Simulation summary

crystal & symmetry & system & theory & remark & harmonic average of the effective mass of holes over crystal directions [m0] \\
\hline
AlIn2PSb2 & I-4m2, tetragonal & - & r2SCAN+D4 & - & 0.131 \\
GeGaSbSe & P3m1, trigonal & 2D form, layer count 2 & MS1 & - & 0.141 \\
Sb2S3 & P21/m & - & r2SCAN+rVV10 & - & 0.279 \\
PdKCsH4 & I-4m2, tetragonal & - & DFT (PBEsol) & doubtful & 7.370 \\
Ag2SiSeTe2 & Cmc21 & - & r2SCAN meta-GGA & - & 0.593 \\
K3Cl2I & P-3m1, trigonal & - & r2SCAN meta-GGA & - & 1.322 \\
KInP & P-1 & - & DFT (PBEsol) & doubtful: it relaxed to a cell whose proportions differ from the given one's by over 8% & 0.932 \\
TiAgCuMgS4 & I-4, tetragonal & - & mBJ & doubtful & 1.855 \\